First-principles data

At the DFT-HSE06 level, In in place of Ge at the interface of NiGe(001) on Ge(001) (1.03×10¹⁴ per cm²) (remark: the Fermi level reaches a band edge; a coarse k-mesh; this method puts another site lower; an idealized interface; the same calculation in r2SCAN failed its lab check) shows a shift of the electron barrier (doped less clean) of 0.01 eV. According to a dielectric-dependent hybrid+SOC, PbSnO3/Sr0.5Ca0.5Zr0.5Sn0.5O3 on PbSnO3(001) (remark: this method failed a lab check: barrier for electrons) has an electron barrier from the first layer into the second of 2.263 eV. At the r2SCAN+rVV10 with HSE06 band edges level, a WSeTe/MoxW1−xS2 (x = 0.25) van der Waals heterostructure (remark: this method failed a lab check: barrier for holes) shows a hole barrier from the lower sheet into the upper of -1.254 eV. According to r2SCAN+rVV10, the trigonal calcium hydroxide (0001)/1L-MoTe2 interface (remark: this method missed its lab check) has a static permittivity of the film along the normal of 4.30. According to r2SCAN+rVV10, Cr(110) on NaCl(110) (rock salt structure) has a spacing of 2.24 Å. At the HSE06 with r2SCAN's spin-orbit shift level, MoSeTe on CdI2 shows a theoretical lower sheet's gap of 3.116 eV and a theoretical upper sheet's gap of 1.592 eV. According to r2SCAN+rVV10, the cubic TiW(111) [bcc (111)]/tetragonal copper tungsten sulfide (001) interface has a shortest distance across of 2.31 Å and an interface dipole of -1.08 eV. At the r2SCAN+rVV10 level, the tetragonal indium(101)/tetragonal scandium phosphate (100) interface (remark: this method failed a lab check: work of separation) shows a work of separation of 0.41 J/m². At the r2SCAN with HSE06 band edges level, a scandium monogermanide contact on germanium(111) shows an electron barrier of 0.54 eV and a hole barrier of 0.11 eV. At the HSE06+SOC level, Al0.8125Ga0.1875As/In0.0625Ga0.9375As0.0625P0.9375 on GaAs(001) shows an electron barrier from the first layer into the second of -0.098 eV, a hole barrier from the first layer into the second of -0.181 eV, a theoretical first layer's gap of 1.967 eV and a theoretical second layer's gap of 1.688 eV. At the r2SCAN+rVV10 level, the hexagonal aluminum diboride (10-11)/cubic boron nitride (110) interface (remark: this method failed a lab check: work of separation) shows a work of separation of 1.65 J/m². According to r2SCAN+rVV10, the cubic Ti3AlC(110)/orthorhombic magnesium heptaboride (010) interface (remark: this method failed a lab check: work of separation) has a work of separation of 4.20 J/m².